With B3LYP-D4/C-PCM, we obtain for the aqueous cleavage of the In-O bond of In(OH)2(H2O)-OZn(OH)(H2O)2 (a cluster model of an oxide of In, Ga, Zn or Sn, such as IGZO or ITO) by OH⁻ (3 further explicit waters, etchant at 1 mol/L, hydrolysis) (remark: this method missed its lab check; the metal has fewer neighbors than in many solids, so may react far more easily than its film; the metal may hold too few waters; ωB97M-V's barriers on metals are below measured ones; forms with a further bridge, which can be much lower, were left out) an increase in Gibbs energy at 25 °C across the pair of points setting the barrier in ωB97M-V of 34.7 kJ/mol.

Calculations on the gas-phase dissociative ionization e⁻ + Ru(MeCp)(NH2) → Ru(NH2) + MeCp⁺ + 2 e⁻ with PBE0-D3(BJ)//ωB97X-D3(BJ) (remark: not checked against measurements; a ground state's spin is unsure) yield a thermochemical threshold Eth(0 K) of 12.23 eV.

With RPBE//rev-vdW-DF2, we obtain for the reaction Al(N(CH3)2)* → Al* + N(CH3)2* on Mo(321) (remark: this method puts whole depositions too far uphill) an energy change of the surface reaction, each species adsorbed on its own of -0.46 eV.

Calculations on the reaction SiH3(NSi2H6) → SiH2(NSi2H6)* + H* at a full inhibitor layer of aniline (bound by aniline → C6H6N* + ½ H2; 2.0 per nm²) on clean W(110) (in-plane cell area 1.48 nm², pressure of the gas 10 Pa) with transition-state theory on r²SCAN+rVV10 (remark: not checked against measurements; from a constrained structure, not a true saddle; with estimated vibrations) yield a log10 of the reactive sticking probability at 250 °C of 0.0.

With rev-vdW-DF2, we obtain for the reaction Ni(dmap)* → Ni(CH3N(CH3)CHCH(CH3)O)* + H* on Si-terminated NiSi2(111) (dmap: 1-dimethylamino-2-propoxide) (remark: the barrier may be too low, as DFT didn't follow the whole path) a C-H separation at the saddle point for the dissociating bond of 1.53 Å, an imaginary frequency of the transition state (magnitude, rigid slab) of 843 cm^-1, a total net Bader charge of the adsorbed species in the TS geometry of -0.60 e and a ΔE_ZPE‡ for the forward reaction of -0.18 eV.

Calculations on an O atom (bonded to 2 Ga and 1 Zn; 3.44 Å from the defect) at an O vacancy holding one H (charge +1; as H on metal; the missing O was bonded to 1 In and 2 Zn; nearest metals Zn at 1.9 Å, In at 2.1 Å, Zn at 2.4 Å, Zn at 3.0 Å and Zn at 3.0 Å) in amorphous In-Ga-Zn-O (In:Ga:Zn = 1:3:6) with r²SCAN (remark: not checked against measurements; a learned potential made the glass; without the cell's charged background, about 0.2 eV higher per unit of positive charge; with the core hole its sign may differ) yield an O 1s binding energy shift without final-state effects, relative to the O average in the defect-free film of 0.51 eV and a defect-induced initial-state shift in the O 1s binding energy of the same atom of 0.34 eV.

Calculations on the reaction Ru(cymene)(chd) → C16H21Ru* + H* (by C-H scission; Ru(cymene)(chd) = (1,3-cyclohexadiene)(p-cymene)ruthenium) on bare Ru(0001) (1.01 nm² cell) with optB88-vdW//r²SCAN+rVV10 (remark: not checked against measurements) yield a final-state energy with products adsorbed, relative to reactants at infinite separation of -2.75 eV.

Calculations on a Si atom (bonded to 4 O at 1.60 to 1.62 Å; 3.8 Å into the amorphous SiO2 from the interface) in a stack of amorphous SiO2 film on amorphous InGaZnO4 with PBEsol ΔSCF on HSE06 geometries (remark: atoms' shifts narrowly missed their lab check; one small model of the interface; the frozen core made Si's shifts 12% too large in test molecules) yield a ΔEB(Si 2p) referenced to the average line position inside the a-SiO2 layer of -0.03 eV, a ΔEB(Si 2p, initial state) relative to the amorphous SiO2 interior mean of 0.02 eV and a screening contribution to the Si 2p binding energy shift relative to the average in the amorphous SiO2 interior of -0.05 eV.

With GGA-PBEsol, we obtain for the Au_2 cluster on a 1T-HfS2 monolayer (most favorable adsorption geometry found, cluster unreacted with the surface) (remark: the same calculation in r2SCAN+rVV10 missed its lab check; rests on an intact structure that is metastable against reacting with the surface) a per-atom dissociation energy of the supported cluster into isolated adatoms of 0.26 eV and an energy required to detach a single atom from the cluster onto the bare surface as an isolated adatom of 0.53 eV.

With rev-vdW-DF2, we obtain for Al/Ir-terminated IrAl(110) with one Ir atom 4.4 Å below the surface replaced by Ru (remark: this method missed its lab check on pure metals) a formation energy of substitutional Ru on the Ir site (referenced to the elemental solids) of 0.16 eV.

Calculations on an O atom (bonded to 2 In and 1 Zn; 3.48 Å from the defect) at an O vacancy (charge 0; the missing O was bonded to 3 In and 1 Zn; nearest metals In at 1.7 Å, Zn at 1.8 Å, In at 2.2 Å, In at 3.0 Å and In at 3.3 Å) in amorphous In-Zn-O with In:Zn = 2:1 with r²SCAN (remark: not checked against measurements; a learned potential made the glass; it may ionize in a larger cell; with the core hole its sign may differ) yield an O 1s binding energy shift without final-state effects, relative to the O average in the defect-free film of -0.38 eV and a defect-induced initial-state shift in the O 1s binding energy of the same atom of -0.03 eV.

Calculations on an O atom (bonded to 3 In; 2.62 Å from the defect) at interstitial H (charge +1; as a hydroxyl; nearest metals Ga at 2.5 Å, In at 2.7 Å, In at 2.8 Å, Ga at 3.1 Å and In at 3.1 Å) in a-InGaZnO4 with r²SCAN (remark: such values missed their lab check; a learned potential made the glass) yield a C_Q (e²qQ/h) of ¹⁷O of 5.09 MHz and a η (EFG) of 0.48.

With r²SCAN+rVV10, we obtain for polar orthorhombic (Pca21) Hf0.5Zr0.5O2 (biaxially strained (+3%) (111) film, one Hf16Zr16O64 special quasi-random supercell, monodomain state, direction 1 the long axis and direction 3 the polar axis, with P measured from fluorite) a clamped-ion piezoelectric constant e33 of 0.61 C/m2, an ionic contribution to the piezoelectric coefficient e33 of -2.46 C/m2 and a frozen-ion elastic constant C33 of 418 GPa.

With r²SCAN + Boltzmann transport with a constant mean free path, we obtain for PtPb3Bi [P42/mnm] (r2SCAN structure) (remark: not checked against measurements; without dispersion, so weakly bound layers or chains may lie too far apart) an orbital magnetoresistance with the field perpendicular to the current (three-axis average, field × mean free path = 100 T nm) of 6.0 %, an orbital magnetoresistance with the field perpendicular to the current (three-axis average, field × mean free path = 1000 T nm) of 100 %, a three-axis-averaged longitudinal orbital magnetoresistance at Bλ = 100 T·nm of 2.7 % and a three-axis-averaged longitudinal orbital magnetoresistance at Bλ = 1000 T·nm of 35 %.

With optB88-vdW//r²SCAN+rVV10, we obtain for the reaction Ru(tmm)(CO)3 → Ru(tmm)(CO)2* + CO (Ru(tmm)(CO)3 = tricarbonyl(trimethylenemethane)ruthenium) on methylated amorphous SiO2 (a model of SiOCH), with 2.8 Si-CH3 and 1.4 OH per nm² (1.45 nm² cell) (remark: not checked against measurements; one patch of a glass that a learned potential made; the slab may have a lower form) a final-state energy with products adsorbed, relative to reactants at infinite separation of 0.54 eV, a reaction energy from the separated reactants to the separated products of 1.00 eV and a desorption energy of the gaseous by-product of 0.46 eV.

Calculations on the reaction Mo(PhEt)2 → Mo(PhEt)* + PhEt* (Mo(PhEt)2 = bis(ethylbenzene)molybdenum) at a full inhibitor layer of bis(dimethylamino)dimethylsilane (bound by SiMe2(NMe2)2 → SiC4H12N* + C2H6N*; 1.1 per nm²) on bare TiN(100) (1.78 nm² cell, gas at 10 Pa) with transition-state theory on rev-vdW-DF2//r²SCAN+rVV10 (remark: not checked against measurements; a structure isn't fully relaxed; from a constrained structure, not a true saddle; the final products' energy is unknown; with estimated vibrations) yield a log10 of the net turnover frequency in s⁻¹ at 150 °C, neglecting competing reactions of -49.3, a log10 of the net turnover frequency in s⁻¹ at 250 °C, neglecting competing reactions of -40.3 and a log10 of the net turnover frequency in s⁻¹ at 350 °C, neglecting competing reactions of -34.1.

Calculations on the model's 52 Si atoms bonded to four C in the 4H-SiC in a stack of nitrided SiO2/4H-SiC(11-20) with PBEsol on HSE06 geometries (remark: atoms' shifts narrowly missed their lab check; one small model of the interface; the frozen core made Si's shifts 12% too large in test molecules) yield a mean initial-state Si 2p binding-energy shift (relative to the mean line inside the 4H-SiC) of 0.00 eV, a lowest initial-state Si 2p binding-energy shift (relative to the mean line inside the 4H-SiC) of -0.12 eV and a highest initial-state Si 2p binding-energy shift (relative to the mean line inside the 4H-SiC) of 0.14 eV.

With LAK on r²SCAN geometries, we obtain for a Ga atom (bonded to 4 O at 1.81 to 1.87 Å) (the higher in coupling of 2 such) in amorphous In-Ga-Zn oxide (In:Ga:Zn = 1:3:2) (defect-free, quenched sample 4) (remark: such values missed their lab check; a learned potential made the glass) a gallium-71 quadrupolar coupling C_Q of 19.3 MHz.

Calculations on the reaction Ru(acac)(CO)2* → Ru(acac)(CO)* + CO* on Al-terminated RuAl(100) (acac: acetylacetonate) with optB88-vdW//rev-vdW-DF2 (remark: the same calculation in rev-vdW-DF2 missed its lab check) yield an activation energy from the adsorbed reactant of 1.55 eV.

Calculations on the etch step (*C)3SiH + HF(g) → (*C)3SiF + H2(g) (HF replacing H) on (0001) face of 4H-SiC with one hydrogen atom bonded to every surface silicon atom (0.98 nm² surface cell) with transition-state theory on RPBE//r²SCAN+rVV10 (remark: r2SCAN+rVV10 missed its lab check on barriers; on the hexagonally stacked one of this polytype's two terraces) yield a log10(r/s⁻¹) for barrier crossing per vacant site from the gas at 1 Torr and 25 °C of -25.5, a log10(r/s⁻¹) for barrier crossing per vacant site from the gas at 1 Torr and 250 °C of -13.1 and a log10(r/s⁻¹) for barrier crossing per vacant site from the gas at 1 Torr and 600 °C of -6.5.

With rev-vdW-DF2, we obtain for HF/MoSi2(10-11) (hexagonal phase, Si termination) a F-H bond length of the adsorbed species of 0.95 Å.

With HSE, we obtain for C_i in zinc-blende Si0.5Ge0.5 (ordered alloy, ground-state structure in each charge state) (remark: not checked against measurements) a P_min (q = 0), lowest principal value of the elastic dipole tensor Pij (P > 0 for expansion) of -5.1 eV, an intermediate eigenvalue of the elastic dipole tensor in charge state 0 (positive for lattice expansion) of 4.9 eV and a largest principal value of the elastic dipole tensor in charge state 0 (positive for lattice expansion) of 15.0 eV.

Calculations on Al(CH3)3Cl* → Al(CH3)2Cl* + CH3* on Al/Rh-terminated RhAl(110) with optB88-vdW//rev-vdW-DF2 (remark: the same calculation in rev-vdW-DF2 missed its lab check; a pose with a barely broken bond is lower) yield an activation energy from the adsorbed reactant of 0.10 eV.

With r²SCAN, we obtain for WSi2 [I4/mmm] (C11b structure, under a constant hydrostatic tension of 2 GPa, in shear on (110) along [1-11], other stresses relaxed, stress and strain counted from the hydrostatic state) a shortest W–Si bond length at peak stress among bonds present in the unstrained crystal of 2.54 Å, a largest separation of initially neighbouring tungsten and silicon atoms at the highest stress reached of 2.97 Å, a d_min(Si–Si) at peak stress (neighbor pairs of the unstrained lattice) of 2.56 Å and a length of the longest original Si–Si bond at the stress maximum of 2.97 Å.

With ωB97M-V/C-PCM//B3LYP-D4, we obtain for hydrolysis of the Si–N bond in the silicon nitride cluster model Si(NHSiH3)2F-NHSiH3 by water in aqueous solution (+3 explicit H2O, pure H2O, associative) (remark: this method missed its lab check; the change with temperature is unreliable; ωB97M-V's Si-N barriers are far below those from measured etch rates) a decadic logarithm of the Eyring–Polanyi rate per bond in s⁻¹ at 80 °C in neat water of 0.0 and a decadic logarithm of the Eyring–Polanyi rate per bond in s⁻¹ at 160 °C in neat water of 0.6.

Calculations on Rh on Ag's site in Ag [Fm-3m] with GGA-PBEsol (remark: this method missed its lab check) yield a change in defect formation energy at -1.5% volumetric strain under hydrostatic deformation of -42 meV, a change in defect formation energy at +1.5% volumetric strain under hydrostatic deformation of 42 meV, a formation energy relative to the unstrained crystal at -2% biaxial strain in the (111) plane of -29 meV, a formation energy relative to the unstrained crystal at +2% biaxial strain in the (111) plane of 101 meV, a formation energy relative to the unstrained crystal at -1% strain under [100] uniaxial stress of -2 meV and a formation energy relative to the unstrained crystal at +1% strain under [100] uniaxial stress of 6 meV.

With B2GP-PLYP-D3(BJ)//ωB97X-D3(BJ), we obtain for the vapor-phase elimination of atomic H from BHI2 to give BI2 (remark: not checked against measurements) a dissociation energy at 0 K of 4.23 eV.

With HSE06-D3(BJ)//r²SCAN+rVV10, we obtain for the reaction Ti(acac)2* + Hacac(g) → Ti(acac)3* + H* (on O) at a top Ti atom (originally bonded to 5 O) on pristine (101) facet of anatase TiO2 (1.55 nm² surface cell) (remark: not checked against measurements; a state may be metastable; crowded by its periodic images) a ΔE of ligand uptake of -0.57 eV.

With PBE0-D3(BJ) on r²SCAN+rVV10 geometries, we obtain for the reaction Si-H + NH3 → Si-NH2 + H2 of one molecule with one Si-H bond in hydrogenated amorphous silicon nitride (a-SiN:H, 20 at.% H, Si44N62H26 supercell) (r(Si–H) = 1.49 Å, one bond selected for low E_product, attacked Si CN = 1 (H) + 3 (N), leaving H CN = 1 (Si)) (remark: barely checked against measurements; the glass is a bond-switching model; probably about 0.2 eV too low, to judge by coupled cluster on molecules) an ETS (vs. free gas + empty glass) of 1.95 eV and an activation energy relative to the molecule's lowest-energy state next to the bond of 2.65 eV.

With ωB97X-D3(BJ), we obtain for the gas-phase addition MoO2F2 + HCHO → Mo(HCOO)(OH)F2 a Hirshfeld charge of the molybdenum atom in the product of 0.89 e and a Hirshfeld charge of the carbon atom in the product of 0.20 e.

Calculations on the Si adatom on TiSi(100) (FeB prototype, Si-terminated) (lowest-energy termination, no surface reconstruction) with RPBE (remark: not checked against measurements; uses lower magnetic states in which it wasn't relaxed; this ideal face wouldn't be stable in equilibrium) yield a ΔEf^eff vs. stoichiometric bulk at 300 °C of -0.13 eV.

Calculations on the gas-phase oxidative addition MoCp(CO)(NO) + H2O → MoHCp(OH)(CO)(NO) with transition-state theory with Eckart tunneling on PW6B95-D3(BJ)//ωB97X-D3(BJ) (ωB97X-V for some structures) (remark: the same calculation in ωB97M-V missed its lab check on rates; may be far slower at low pressure) yield a log10 of the high-pressure-limit rate constant (cm³ molecule⁻¹ s⁻¹) at 100 °C of -15.1, a log10 of the high-pressure-limit rate constant (cm³ molecule⁻¹ s⁻¹) at 200 °C of -14.8, a log10 of the high-pressure-limit rate constant (cm³ molecule⁻¹ s⁻¹) at 300 °C of -14.6 and a log10 of the high-pressure-limit rate constant (cm³ molecule⁻¹ s⁻¹) at 400 °C of -14.4.